Simulation summary

compound, system, theory, remark, result
"Ca–Cs pair (neutral atoms, isolated)", "zero of energy at infinitely separated atoms, lowest electronic state obtained", scalar-relativistic CCSD(T), not checked against measurements, interaction energy (0.9 Å apart) 285.9 eV; interaction energy (1 Å apart) 199.7 eV; interaction energy (1.1 Å apart) 138.7 eV; interaction energy (1.2 Å apart) 97.66 eV; interaction energy (1.3 Å apart) 70.68 eV; interaction energy (1.4 Å apart) 51.97 eV
"Cr–As pair (neutral atoms, isolated)", "zero of energy at infinitely separated atoms, lowest electronic state obtained", scalar-relativistic Hartree-Fock, not checked against measurements, interaction energy (1.2 Å apart) 46.70 eV; interaction energy (1.3 Å apart) 30.99 eV; interaction energy (1.4 Å apart) 21.02 eV; interaction energy (1.5 Å apart) 14.48 eV; interaction energy (1.6 Å apart) 9.925 eV; interaction energy (1.8 Å apart) 4.314 eV
"Be–Ca pair (neutral atoms, isolated)", "zero of energy at infinitely separated atoms, lowest electronic state obtained", scalar-relativistic PBE0, not checked against measurements, interaction energy (2.2 Å apart) 0.994 eV; interaction energy (2.4 Å apart) 0.490 eV; interaction energy (2.6 Å apart) 0.190 eV; interaction energy (2.8 Å apart) -0.073 eV
an isolated pair of neutral Mo atoms, "lowest electronic state found, relative to the separate atoms", scalar-relativistic Hartree-Fock, not checked against measurements, interaction energy (0.3 Å apart) 10545.2 eV; interaction energy (0.35 Å apart) 7175.7 eV; interaction energy (0.4 Å apart) 5098.9 eV; interaction energy (0.45 Å apart) 3572.7 eV; interaction energy (0.5 Å apart) 2573.0 eV; interaction energy (0.6 Å apart) 1450.1 eV